According to PBE, B-site P in FeB-type BTi (1 in 16) has a substitution energy of -0.6 eV. According to r²SCAN, Na-site Cd in NaS$_2$Y (space group R$\bar{3}$m, rhombohedral) (1 in 7) has a substitution energy of 3.0 eV. At the PBE+D3 level, a Hg substitutional on Ga in triclinic ordered In0.5Ga0.25Al0.25Sb (space group No. 1) (substituted fraction x = 1/4) (remark: doubtful: it includes the strain energy of another functional's geometry) shows a substitution energy of 0.8 eV. According to PBEsol+D3, Pb substituting for In (next to 3 P and 1 Sb) in In4Al4P4Sb3As (space group R3m) (1 in 8) (remark: doubtful: it includes the strain energy of another functional's geometry) has a substitution energy of 1.3 eV. According to PBE, Si-site Bi (next to 3 Co and 6 Ti) in CoSiTi (space group P31m, trigonal) (1 in 9) has a substitution energy of 3.0 eV. At the SevenNet-l3i5 (machine-learned potential) level, N-site C (site 4 of 6) in AlInN$_2$ (space group Cm, monoclinic) (1 in 18) shows a substitution energy of 3.3 eV. According to PBEsol, O-site N (site 2 of 3) in O$_5$Ta$_2$ (space group C2/m, monoclinic) (1 in 20) has a substitution energy of 4.9 eV. According to SevenNet-0+D3(BJ) (machine-learned potential), Mg-site Bi (site 1 of 2) in Mg$_2$N$_4$SiSn (space group I$\bar{4}$, tetragonal) (1 in 8) has a substitution energy of 3.8 eV.